crystal, symmetry, system, method, remark, result
rhombohedral In₅P₃Sb₂(112̄0) slab, R3m, 8.7 Å thick film, r2SCAN+D4, -, E_vac − E_CBM 3.8 eV
rhombohedral RbYS₂, R3̄m, "neutral missing Rb atom, 28-atom supercell, referenced to the pure elements", optB88-vdW, doubtful: it includes the strain energy of another functional's geometry, ΔEf 3.7 eV
hexagonal ZrTi₃, P6₃/mmc, -, PBEsol, -, electronic density of states near the Fermi level (within about 0.2 eV) 1.148 states/eV per atom
AgAuHg2Te2I2, Pmc21, -, PBEsol, -, formation energy -0.2 eV/atom
cubic FeIr₃(1 1 1) slab, Pm3̄m, 4.3 Å thick film, revPBE, doubtful: it includes the strain energy of another functional's geometry, surface energy γ 2.1 J/m^2
Bi₂Sb₂SeSTe₄, -, freestanding sheet, SevenNet-l3i5 (machine-learned potential), -, formation energy -0.2 eV/atom
HfTi4N5, R-3m, "C substituting for N (site 2 of 3), 1 in 20", SevenNet-0 (machine-learned potential), -, ΔE_sub 1.6 eV
half-Heusler MnPtSb, -, "neutral missing Pt atom, 24-atom supercell, referenced to the pure elements", WC, doubtful: it includes the strain energy of another functional's geometry, ΔEf 1.9 eV